DFT (r2SCAN) run on tetragonal VZrGe [#129] finished: formation enthalpy = -0.76 eV per atom
hybrid DFT (HSE06) run on monoclinic PtCd23Se24 [#8] finished: formation enthalpy = -0.56 eV per atom
r²SCAN+rVV10 run on orthorhombic Ba13B66 [#38] finished: density ρ = 4.36 g/cm³, energy relative to competing phases = 18 meV atom⁻¹, cohesive energy = 6.11 eV per atom, electronic density of states at the Fermi level N(EF) = 0.04 per eV per atom
DFT (r2SCAN) run on (21-30)-oriented hexagonal BePt5Mg3 surface [#189] finished: surface energy σ = 1.59 J m-2
DFT (r2SCAN) run on (110)-oriented triclinic Ga3FeZn8O9N3 surface [#1] finished: surface energy σ = 1.05 J m-2
RPBE run on CrAlSb2 [Imm2], (011) surface finished: Ead of H using RPBE = -0.38 eV
r²SCAN+U+rVV10 run on rhombohedral V2Mn23O50 [#148] finished: density ρ = 3.92 g/cm³, energy relative to competing phases = 97 meV atom⁻¹
r²SCAN+rVV10 run on monoclinic GaInMg8Li2O12 [#12] finished: formation enthalpy = -2.69 eV per atom
DFT (r2SCAN) run on orthorhombic AuCuCa [#62] finished: V/N = 20.1 Å³/atom
r²SCAN+rVV10 run on orthorhombic Mo3NaSe3 [#62] finished: G-modulus = 16 GPa, Young's modulus (Y) = 42 GPa
DFT (r2SCAN) run on Nb3Si2 [P4/mbm] finished: G-modulus = 121 GPa, Young's modulus (Y) = 303 GPa
r²SCAN+rVV10 run on monoclinic In31IrSb32 [#8] finished: V/N = 34.2 Å³/atom
hybrid DFT (HSE06) run on monoclinic SnHgCs2S4 [#13] finished: calculated smallest valence-to-conduction band separation at the same k-point = 3.10 eV
DFT (r2SCAN) run on triclinic ZnTlCsB2O5 [#2] finished: net spin moment = 0.00 μB per atom
derived from HSE06, and from the study of doping limits (r²SCAN, against HSE06's band edges) run on Zn8P2SeS3Br2 [P1] finished: doping-limit window width = 0.60 eV
PBE0 run on monoclinic SnMgLa2O6 [#14] finished: calculated smallest valence-to-conduction band separation at the same k-point = 6.82 eV, density ρ = 6.63 g/cm³
r²SCAN+rVV10 run on (101)-oriented tetragonal Ba2Sb surface [#139] finished: surface energy σ = 0.52 J m-2
DFT (r2SCAN) run on (101)-oriented orthorhombic IrMoB surface [#62] finished: surface energy σ = 2.89 J m-2
DFT (r2SCAN) run on (101)-oriented orthorhombic BiLiS2 surface [#43] finished: surface energy σ = 0.29 J m-2
DFT (r2SCAN) run on orthorhombic In10Nb3Ti [#38] finished: V/N = 21.6 Å³/atom
DFT (r2SCAN) run on hexagonal Os2B [#194] finished: net spin moment = 0.00 μB per atom
DFT (r2SCAN) run on orthorhombic Ni4ScAs2 [#65], C in an interstitial position (C_i) finished: binding energy of a single interstitial C atom = -0.85 eV, volume change on inserting one C atom = 8.3 Å³, net spin moment change of the simulation cell after inserting one carbon atom = 0.00 μ_B
DFT (r2SCAN) run on ErIr2Al3 [P6/mmm] finished: G-modulus = 57 GPa, Young's modulus (Y) = 152 GPa
HSEsol run on Cs16Ag8Bi7IrBr48 [I4/m] finished: density ρ = 5.12 g/cm³, energy relative to competing phases = 3 meV atom⁻¹
hybrid DFT (HSE06) run on anticotunnite Li2O finished: calculated smallest valence-to-conduction band separation at the same k-point = 7.49 eV
r²SCAN+rVV10 run on (100)-oriented cubic ZnCs4Se3 surface [#198] finished: surface energy σ = 0.32 J m-2
DFT (r2SCAN) run on tetragonal Al3Sc4Li [#123] finished: net spin moment = 0.00 μB per atom
DFT (r2SCAN) run on orthorhombic Ti3Zr2Si4 [#62] finished: mean formation energy of a set of vacancies = 2.72 eV
r²SCAN+rVV10 run on triclinic GdSb18As5S36 [#1] finished: compression modulus = 28 GPa
DFT (r2SCAN) run on (120)-oriented orthorhombic Al2GeSe surface [#33] finished: surface energy σ = 0.67 J m-2
G0W0 with the Wannier-Mott model (from r²SCAN) run on cubic AlP (remark: estimated for the indirect exciton, with the direct one at 4.43 eV, and with the binding by the Wannier-Mott model) finished: calculated optical gap E_opt from G_0W_0 plus the Bethe-Salpeter equation = 2.62 eV [experiment: band gap 2.45 eV (300 K, indirect)]
RPBE run on monoclinic WZr2Sc5N8 [#12] finished: adsorption energy of CO calculated with the RPBE functional = -1.43 eV